DFT results

compound  symmetry  system  method  remark  result
the reaction CH3C(CH3)N* → CH3C(CH2)N* + H* on Si-terminated TaSi2(10-12)  -  -  harmonic transition-state theory on rev-vdW-DF2  this method missed its lab check on barriers  log10 of the forward rate constant in s⁻¹ at 200 °C 1.8; log10 of the forward rate constant in s⁻¹ at 300 °C 3.6; log10 of the forward rate constant in s⁻¹ at 400 °C 4.9
clean Ru(0001) surface  -  C atom (bonded to 2 H, C and Ru; one of 2 alike) of intact adsorbed tricarbonyl(2,3-dimethylbutadiene)ruthenium, surface coverage 0.99 nm⁻²  r2SCAN ΔSCF on r2SCAN+rVV10 geometries  its lab check passed, but had no case like this; at best metastable, as a reacted form is lower; a charge-transfer final state, so the main line may lie higher  BE(C 1s) relative to the Fermi edge with single-line experimental calibration 283.68 eV
silicon carbide (SiC)  P6_3mc  vacant C site at the C-core 90° Shockley partial on the (0001) plane, 4H polytype, Burgers vector 1/3⟨1-100⟩, line along ⟨11-20⟩, glide plane (0001), core structure: glide set, with the double-period reconstruction, one defect per 12.3 Å of line  r2SCAN  -  separation between the most favourable binding site and the centre of the dislocation core in charge state 0 0.6 Å; percentage excess in Voronoi volume, in the pristine core, at its preferred site in charge state 0 -5.6 %
hydrogenated amorphous silicon carbide (a-SiC:H, 42 at.% H, Si40C44H60 cell)  -  reaction Si-CH3 + HCl → Si-Cl + CH4 of one molecule with one Si-CH3 bond, at one 1.89 Å bond picked as typical, with the attacked Si bonded to 3 C and 1 Si, and the leaving C to 3 H and 1 Si at angles of 107°, 107° and 119° to the bond  r2SCAN on r2SCAN+rVV10 geometries  barely checked against measurements; the glass is a bond-switching model; probably about 0.2 eV too low, to judge by coupled cluster on molecules; the highest of 2 saddles  ΔE‡ (relative to the separated gas molecule and glass) 1.84 eV; barrier height from the molecule's lowest-energy configuration adjacent to the bond 2.09 eV